DFT-HSE06 predicts that a complex of oxygen incorporated on the sulfur sublattice and fluorine incorporated on the sulfur sublattice (O<sub>S</sub>–F<sub>S</sub>) in molybdenite (molybdenum disulfide) (#194) (2H, expt. lattice constants, q = -1, Cs defect symmetry) has a ⟨d(O–Mo)⟩ over 3 Mo neighbors of the defect O of 2.033 angstrom and a ⟨d(F–Mo)⟩ over 2 Mo neighbors of the defect F of 2.123 angstrom.